First-principles data

(010)-oriented Zr$_2$N$_2$O surface (C2/m, No. 12), 4.3 Å thick film | HSE06 | valence band maximum below the vacuum level 5.4 eV
RbVBr$_3$, (10-10)-cut slab, film thickness ~13 Å | BEEF-vdW | valence band maximum below the vacuum level 3.2 eV
(001)-oriented SrH$_4$N$_2$ surface (I4$_1$/amd, No. 141), 13.6 Å thick film | PBEsol | valence band maximum below the vacuum level 3.9 eV
(010)-oriented LaSbP$_2$ surface (Cm, No. 8), 15.9 Å thick film | HSE06 | valence band maximum below the vacuum level 4.5 eV
(10-10)-oriented MgPb$_3$S$_2$Se$_2$ surface (R-3m, No. 166), 5.9 Å thick film | LDA | valence band maximum below the vacuum level 5.1 eV
SnGe2Se2Te (Cmc21), (100) surface, 8.7 Å film | N12-SX | valence band maximum below the vacuum level 4.8 eV
(11-20)-oriented AuGaS$_2$ surface (R-3m, No. 166), 3.6 Å thick film | PBEsol | valence band maximum below the vacuum level 6.2 eV
FrLi2As (Pmmn), (010) surface, 17.6 Å film | TM | valence band maximum below the vacuum level 2.6 eV